DFT results

| compound | symmetry | case | method | remark | result |
|---|---|---|---|---|---|
| MgAl10O16 | R3m, #160 | - | DFT-r2SCAN | without LO-TO splitting | highest zone-center phonon frequency 894 cm⁻¹ |
| Bi14MoO24 | P1, #1 | - | DFT-HSE06 | - | electronic permittivity 4.91; refractive index 2.22; birefringence 0.021; reflectance below the gap 0.143; electronic polarisability 89.9 Å³ per formula unit |
| Ca3CuIrO6 | C2/c, #15 | at a temperature of 300 K | DFT-r2SCAN | - | lattice thermal conductivity within one 100 nm grain (a) 2.9 W/(m K); lattice thermal conductivity within one 100 nm grain (b) 1.7 W/(m K); lattice thermal conductivity within one 100 nm grain (c) 3.0 W/(m K) |
| Al5P3S3 | Pmm2, #25 | CB electrons | r2SCAN with spin–orbit coupling | - | highest power factor over relaxation time (300 K) 7.3 ×10¹⁰ W/(m K² s); highest power factor over relaxation time (600 K) 22 ×10¹⁰ W/(m K² s); highest power factor over relaxation time (900 K) 38 ×10¹⁰ W/(m K² s) |
| Mg3BiSb | P3m1, #156 | - | r2SCAN+rVV10 | - | mean on site force constant (Mg) 56 N/m; mean on site force constant (Bi) 84 N/m; mean on site force constant (Sb) 86 N/m |
| 2H-YCuO2 | P63/mmc | - | DFT-r2SCAN | - | band gap's slope at 300 K (by thermal expansion) 0.02 meV/K; band gap's zero point shift (by thermal expansion) 5 meV; band gap's shift at 300 K (by thermal expansion) 11 meV |
| K3Lu(PO4)2 | P21/m, #11 | at a temperature of 300 K | DFT-r2SCAN | - | median speed (heat carriers along the worst direction) 1.5 km/s; median lifetime (heat carriers along the worst direction) 3.9 ps |
| La3FeO6 | Cmc21, #36 | - | r2SCAN+U | - | mean phonon frequency (La) 138 cm-1; mean phonon frequency (Fe) 271 cm-1; mean phonon frequency (O) 362 cm-1 |
| SrCa2SnSe4 | P2/m, #10 | - | r2SCAN+rVV10 and r2SCAN | - | hole Frohlich coupling 2.64; hole polaron binding 59 meV; hole polaron mass 1.3 m_e; mean longitudinal polar phonon 21 meV |
| BaSrSiSe4 | P21/m, #11 | - | r2SCAN+rVV10 and r2SCAN | - | strongest Raman line 234 cm-1; strongest Raman line percent of area 42; strongest Raman line efficiency 750 ×10⁻⁹ per cm per sr; total Raman efficiency 1800 ×10⁻⁹ per cm per sr; mean electronic permittivity 5.11 |
| CaMgGe | Pnma, #62 | CB electrons | HSE06 with spin–orbit coupling | - | highest power factor over relaxation time (with a coefficient of at least 100 microvolt per K, 300 K) 11 ×10¹⁰ W/(m K² s) |
| ZnRuO4 | P2/c, #13 | at a temperature of 300 K | DFT-r2SCAN | - | median speed (heat carriers along the worst direction) 2.0 km/s; median lifetime (heat carriers along the worst direction) 6.9 ps |